Simulation summary

sX-LDA gives a sheet of HfSn2S6 an EA of 6.0 eV.
PBEsol gives KNa2P(010) surface (space group Pmmn, No. 59) (thickness t = 16.0 Å) an EA of 2.3 eV.
LDA predicts that a two-dimensional structure of InGa5Te3Se3 (remark: doubtful) has an EA of 3.7 eV.
BLYP gives ordered GeS0.2Se0.6Te0.2(11-20) surface (space group R3m, No. 160) (thickness t = 5.9 Å) an EA of 3.9 eV.
r2SCAN gives a two-dimensional structure of 4H-silver iodide (2-layer) an EA of 3.7 eV.
r2SCAN predicts that the neutral point defect Va_Cu in a sheet of Cu2CrS4 (28 atoms per supercell) has an EA of 5.5 eV.
PBEsol gives the neutral point defect Va_La in a sheet of LaHI2 (64 atoms per supercell) an EA of 5.8 eV.
HSE06 predicts that Ca4MgTe5(11-20) surface (space group R-3m, No. 166) (thickness t = 8.8 Å) has an EA of 2.5 eV.
GAM gives Y2OS2(001) surface (space group P21/c, No. 14) (thickness t = 13.4 Å) an EA of 3.4 eV.
LDA predicts that Cs2CaCd2S4(010) surface (space group C2/m, No. 12) (thickness t = 4.2 Å) has an EA of 2.9 eV.
r2SCAN+D3(BJ)-ATM predicts that FrLiMgTe2(100) surface (space group I-4m2, No. 119) (thickness t = 13.9 Å) has an EA of 2.5 eV.
optB86b-vdW predicts that a (001) film of Pb3S2Br2 (about 8 Å thick (on the ordered crystal's own axes)) has an EA of 3.9 eV.
r2SCAN+D3(BJ)-ATM predicts that VNbO4(110) surface (space group C2/m, No. 12) (thickness t = 7.3 Å) has an EA of 4.2 eV.
r2SCAN gives the (010) surface of CsPdBr3 (space group C2/m) (21.4 Å film) an EA of 4.9 eV.
HISS+SOC gives Pb3SnS3Se(11-20) surface (space group R3m, No. 160) (thickness t = 8.4 Å) an EA of 3.5 eV.
PBEsol predicts that ordered Cs0.5Na2.5Bi(11-20) surface (space group P3m1, No. 156) (thickness t = 5.4 Å) has an EA of 2.4 eV.